Task: estimate the PBE result for a neutral lanthanum monovacancy (VLa) in LaB5C (P4mm) (56-atom host supercell, chemical potentials taken from the elemental phases).
Answer: formation energy E_f 1.67 eV

Task: estimate the PBEsol result for Al3CuNi (P-3m1).
Answer: elastic stiffness coefficient c33 294.1 GPa, elastic stiffness coefficient c44 86.93 GPa, νH 0.225, longitudinal sound speed in the polycrystalline material 7.100 km s⁻¹, polycrystalline transverse sound velocity 4.229 km s⁻¹ and elastic-constant Debye temperature TD 578.7 K

Q: What does PBE give for a neutral germanium monovacancy (VGe) in rutile germanium dioxide (O-rich case, periodic cell with 24 atoms)?
A: The formation energy E_f is 6.10 eV.

Task: estimate the PBE result for ZnMgCd2Te4 (I-4).
Answer: K0 37 GPa

Q: What does PBEsol give for a (010) slab of Ta3CN2 (Amm2) (film thickness 13.7 Å)?
A: The electronic density of states near the Fermi level (within about 0.2 eV) is 0.373 states/eV per atom.

Q: What does PBE+D3(BJ) give for a freestanding sheet of 1T-titanium diselenide (5-layer stack)?
A: The cleavage energy Ecl is 0.63 J m-2.

Q: What does r²SCAN give for a sheet of MgAl2H8 (P-3m1) (1 layer)?
A: The electron affinity is 2.79 eV.

Task: estimate the PBE+D3 result for a sheet of InTe (P63/mmc) (2 layers).
Answer: cleavage energy Ecl 0.26 J m-2

Q: What does GFN1-xTB (tight binding) give for Ge5Si2C (P3m1)?
A: The electronic density of states near the Fermi level (within about 0.4 eV) is 0.130 states/eV per atom.

Task: estimate the PBE result for zinc on the platinum site (ZnPt) in C15 Pt2Ca (Fd-3m) (sublattice concentration 1/16).
Answer: electronic density of states near the Fermi level (within about 0.4 eV) 0.567 states/eV per atom

Q: What does PBE give for PbGe (F-43m)?
A: The a-axis lattice constant is 6.446 Å, the crystallographic density Dx is 6.940 g/cc, the mean nearest-neighbour (NN) spacing is 2.791 Å and the shortest interatomic contact is 2.791 Å.

Task: estimate the r²SCAN result for a neutral hafnium monovacancy (VHf) in Ta3Hf2C5 (C2/m) (30-atom host supercell, chemical potentials taken from the elemental phases).
Answer: formation energy E_f 7.58 eV

Q: What does RPBE give for the (100) surface of LiBGeO4 (I-4) (6.8 Å film) (remark: doubtful: it includes the strain energy of another functional's geometry)?
A: The surface energy is 1.38 J m-2.

Q: What does PBEsol give for Ti2TaC3 (Immm) (remark: doubtful: it includes the strain energy of another functional's geometry)?
A: The formation energy is -0.88 eV/atom.

Q: What does RPBE give for a neutral monovacancy (VSe) in trigonal selenium (27-atom host supercell, chemical potentials taken from the elemental phases) (remark: doubtful: it includes the strain energy of another functional's geometry)?
A: The formation energy E_f is 0.74 eV.

Q: What does PBEsol give for a (11-20) slab of Al2Ga2InAs5 (R3m) (film thickness 4.1 Å)?
A: The mean nearest-neighbour (NN) spacing is 2.421 Å, the extent of the slab's atomic coordinates along the surface normal is 2.886 Å and the shortest interatomic contact is 2.396 Å.